DFT results

We ran RPBE on Ag-doped Σ5 (001) twist grain boundary in bcc Mo (one solute per 0.99 nm² of boundary area) (remark: the same calculation in r2SCAN missed its lab check) and found that its E_seg at the most favorable segregation site, relative to a substitutional site in bulk Mo (negative if bound) is -0.87 eV.